Simulation summary

* wurtzite ZnO (P63mc), Ag on Zn's site next to interstitial Zn, charge +1: r2SCAN Bader charge of Zn (one atom 1.2 Å from the defect's centre) 1.21 e, Bader charge of O (mean over 2 atoms 1.9 Å from the defect's centre) -1.24 e, Bader charge of O (one atom 2.4 Å from the defect's centre) -1.26 e, Bader charge of O (one atom 2.9 Å from the defect's centre) -1.22 e, Bader charge of Zn (mean over 2 atoms 3.1 Å from the defect's centre) 1.26 e, Bader charge of O (one atom 3.1 Å from the defect's centre) -1.30 e